DFT results

Compound, Space group, Case, Method, Work function [eV]
orthorhombic CaSn(010) surface, Cmcm, 22.6 Å slab, GGA-PBEsol, 2.55
NiRu, P4/mmm, "(101) surface, 8.5 Å film", GGA-PBE, 5.13
rhombohedral C2HfNb(11-20) surface, R-3m, 6.4 Å slab, GGA-PBE, 3.64
orthorhombic GeMn2Ru(100) surface, Ama2, 4.1 Å slab, GGA-PBEsol, 4.70